Simulation summary

compound	space group	functional	result
PaAs	No. 225	DFT-r2SCAN	minimum directional plasma frequency 2.44 eV; highest Drude plasma frequency along any direction 2.44 eV; plasma frequency along the a axis 2.44 eV; intraband plasma frequency for b-axis polarisation 2.44 eV; plasma frequency along the c axis 2.44 eV; v_F (rms) 2.58 10⁵ m/s
TaHf3Sc8N12	No. 12	DFT-r2SCAN	minimum directional plasma frequency 5.46 eV; highest Drude plasma frequency along any direction 5.77 eV; plasma frequency along the a axis 5.77 eV; intraband plasma frequency for b-axis polarisation 5.61 eV; plasma frequency along the c axis 5.46 eV; v_F (rms) 7.97 10⁵ m/s
MgCa2Ge2	No. 127	DFT-r2SCAN	minimum directional plasma frequency 2.77 eV; highest Drude plasma frequency along any direction 3.12 eV; plasma frequency along the a axis 2.77 eV; intraband plasma frequency for b-axis polarisation 2.77 eV; plasma frequency along the c axis 3.12 eV; v_F (rms) 4.29 10⁵ m/s
Bi9Sb4As3	No. 166	r2SCAN+rVV10	minimum directional plasma frequency 3.20 eV; highest Drude plasma frequency along any direction 3.38 eV; plasma frequency along the a axis 3.38 eV; intraband plasma frequency for b-axis polarisation 3.38 eV; plasma frequency along the c axis 3.20 eV; v_F (rms) 7.27 10⁵ m/s
Ti8LiC7O2	No. 164	DFT-r2SCAN	minimum directional plasma frequency 0.69 eV; highest Drude plasma frequency along any direction 3.45 eV; plasma frequency along the a axis 3.45 eV; intraband plasma frequency for b-axis polarisation 3.45 eV; plasma frequency along the c axis 0.69 eV; v_F (rms) 3.64 10⁵ m/s
Ga3Ni3Ho14	No. 137	DFT-r2SCAN	minimum directional plasma frequency 0.68 eV; highest Drude plasma frequency along any direction 1.44 eV; Fermi velocity v_F 1.67 10⁵ m/s; ρλ 61.0 10⁻¹⁶ Ω m²; ρλ along the best axis 46.7 10⁻¹⁶ Ω m²; resistivity times electron mean free path along the axis where the product is largest 155.4 10⁻¹⁶ Ω m²
Rh4Pd4Ge	I4/mmm	DFT-r2SCAN	minimum directional plasma frequency 4.24 eV; highest Drude plasma frequency along any direction 5.29 eV; plasma frequency along the a axis 4.24 eV; intraband plasma frequency for b-axis polarisation 4.24 eV; plasma frequency along the c axis 5.29 eV; v_F (rms) 3.19 10⁵ m/s
Ni2CaSrH6	No. 225	DFT-r2SCAN	minimum directional plasma frequency 5.15 eV; highest Drude plasma frequency along any direction 5.15 eV; plasma frequency along the a axis 5.15 eV; intraband plasma frequency for b-axis polarisation 5.15 eV; plasma frequency along the c axis 5.15 eV; v_F (rms) 7.44 10⁵ m/s
pyrite-type nickel diphosphide	-	DFT-r2SCAN	minimum directional plasma frequency 0.78 eV; highest Drude plasma frequency along any direction 0.78 eV; v_F (rms) 2.38 10⁵ m/s; ρλ 216.0 10⁻¹⁶ Ω m²; ρλ along the best axis 216.0 10⁻¹⁶ Ω m²; resistivity times electron mean free path along the axis where the product is largest 216.0 10⁻¹⁶ Ω m²
Au8Mg6La3Ca3LiTe6	No. 129	DFT-r2SCAN	minimum directional plasma frequency 0.12 eV; highest Drude plasma frequency along any direction 4.87 eV; plasma frequency along the a axis 4.87 eV; intraband plasma frequency for b-axis polarisation 4.87 eV; plasma frequency along the c axis 0.12 eV; v_F (rms) 7.16 10⁵ m/s
TiAl9Cu5S20	No. 12	DFT-r2SCAN	minimum directional plasma frequency 1.58 eV; highest Drude plasma frequency along any direction 2.28 eV; plasma frequency along the a axis 2.21 eV; intraband plasma frequency for b-axis polarisation 2.28 eV; plasma frequency along the c axis 1.60 eV; v_F (rms) 2.41 10⁵ m/s
HgMg2	No. 129	DFT-r2SCAN	minimum directional plasma frequency 6.62 eV; highest Drude plasma frequency along any direction 7.66 eV; plasma frequency along the a axis 7.66 eV; intraband plasma frequency for b-axis polarisation 7.66 eV; plasma frequency along the c axis 6.62 eV; v_F (rms) 10.91 10⁵ m/s